First-principles data

ordered Mg0.2Zn0.8S (#160) by PET-OMat-S (machine-learned potential) → elastic modulus C44 24.29 GPa
MgSnAs2 (R3m) by RPBE → elastic modulus C44 14.68 GPa
Al8C4SO3 (#160) by MACE-MPA-0 (machine-learned potential) (remark: doubtful: it relaxed to a cell whose proportions differ from the given one's by over 8%) → elastic modulus C44 19.59 GPa, highest Γ-point phonon frequency of the simulation cell 821.4 cm^-1, enthalpy of mixing ΔH_mix from the R3m end members Al2CO and Al2CS 13.83 meV/atom, VRH Poisson's ratio 0.269, longitudinal wave speed c_L in a polycrystal 6.878 km/s, polycrystalline shear wave velocity 3.867 km/s
ordered Sn0.5Ge0.25Si0.25 (#160) by DFT-PBEsol (remark: doubtful) → elastic modulus C44 28.69 GPa, VRH Poisson's ratio 0.268, H_V (empirical estimate) 4.772 GPa, longitudinal wave speed c_L in a polycrystal 4.436 km/s, polycrystalline shear wave velocity 2.496 km/s, θ_D from the mean sound velocity 273.4 K
ordered Cd0.4Zn0.6Te (#119) by SevenNet-l3i5 (machine-learned potential) → elastic modulus C44 23.01 GPa
ordered Mg0.5Zn0.125Cd0.375Te (#160) by PET-OMat-S (machine-learned potential) → elastic modulus C44 11.10 GPa, highest Γ-point phonon frequency of the simulation cell 262.4 cm^-1, enthalpy of mixing ΔH_mix from the R3m end members MgCdTe2 and MgZnTe2 1.194 meV/atom
Zr3Ag3Sn2 (#99) by PET-OMat-S (machine-learned potential) → elastic modulus C44 44.57 GPa
BiSbSTe2 (#160) by PET-OMat-S+D3(BJ) (machine-learned potential) → elastic modulus C44 24.38 GPa
In4ScAlAs6 (#156) by PET-MAD-S 1.6 (machine-learned potential) → elastic modulus C44 11.89 GPa, highest Γ-point phonon frequency of the simulation cell 359.1 cm^-1
NbSiC2 (#160) by PET-MAD-S 1.6 (machine-learned potential) → elastic modulus C44 68.46 GPa, VRH Poisson's ratio 0.288, longitudinal wave speed c_L in a polycrystal 8.165 km/s, polycrystalline shear wave velocity 4.458 km/s, θ_D from the mean sound velocity 643.2 K
Cd2HgSe2S (#156) by PET-OMat-S (machine-learned potential) → elastic modulus C44 13.62 GPa, highest Γ-point phonon frequency of the simulation cell 263.2 cm^-1, enthalpy of mixing ΔH_mix from the P3m1 end members Cd2HgS3 and Cd2HgSe3 -1.495 meV/atom, VRH Poisson's ratio 0.347, longitudinal wave speed c_L in a polycrystal 3.351 km/s, polycrystalline shear wave velocity 1.624 km/s
Mn3CuAs2 (P4mm) by PET-OMat-S (machine-learned potential) → elastic modulus C44 6.83 GPa
Ca3Ag3SbP2 (P-62m) by DFT-PBEsol → elastic modulus C44 41.17 GPa, highest Γ-point phonon frequency of the simulation cell 259.2 cm^-1, VRH Poisson's ratio 0.257, longitudinal wave speed c_L in a polycrystal 4.708 km/s, polycrystalline shear wave velocity 2.691 km/s, θ_D from the mean sound velocity 323.9 K
BiSi2TaO8 (#119) by MACE-MPA-0 (machine-learned potential) → elastic modulus C44 56.84 GPa
PdS (#131) by DFT-PBEsol → elastic modulus C44 12.69 GPa, VRH Poisson's ratio 0.418, longitudinal wave speed c_L in a polycrystal 4.776 km/s, polycrystalline shear wave velocity 1.794 km/s, θ_D from the mean sound velocity 229.7 K
Mg4Zn3O7 (#160) by SevenNet-0 (machine-learned potential) → elastic modulus C44 58.33 GPa, VRH Poisson's ratio 0.302
ScTaC2 (#166) by PET-OMAD-S (machine-learned potential) → elastic modulus C44 179.9 GPa, VRH Poisson's ratio 0.200, longitudinal wave speed c_L in a polycrystal 7.052 km/s, polycrystalline shear wave velocity 4.320 km/s, θ_D from the mean sound velocity 630.1 K
BeGeAs2 (#160) by PET-MAD-S 1.6 (machine-learned potential) → elastic modulus C44 44.14 GPa
BiSbSeTe2 (R3m) by PET-MAD-S 1.6+D3(BJ) (machine-learned potential) → elastic modulus C44 21.65 GPa
ScCrFeCoO6 (#146) by DFT-PBEsol → elastic modulus C44 103.8 GPa, highest Γ-point phonon frequency of the simulation cell 588.7 cm^-1, maximum local spin moment 3.634 Bohr magnetons, enthalpy of mixing ΔH_mix from the R3 end members Cr2FeCoO6 and Sc2FeCoO6 -4.722 meV/atom
PdNiAu2 (#123) by EAM (force field) → elastic modulus C44 62.46 GPa, VRH Poisson's ratio 0.388
FePd (#194) by MEAM (force field) → elastic modulus C44 34.01 GPa, VRH Poisson's ratio 0.372, longitudinal wave speed c_L in a polycrystal 4.913 km/s, polycrystalline shear wave velocity 2.216 km/s, θ_D from the mean sound velocity 311.2 K
YPtCd (#107) by PET-OMat-S (machine-learned potential) → elastic modulus C44 24.70 GPa, VRH Poisson's ratio 0.342, longitudinal wave speed c_L in a polycrystal 3.484 km/s, polycrystalline shear wave velocity 1.707 km/s, θ_D from the mean sound velocity 205.3 K
N-phase NaNbO3 by MACE-MPA-0 (machine-learned potential) → elastic modulus C44 31.92 GPa, VRH Poisson's ratio 0.317, longitudinal wave speed c_L in a polycrystal 5.917 km/s, polycrystalline shear wave velocity 3.061 km/s, θ_D from the mean sound velocity 438.4 K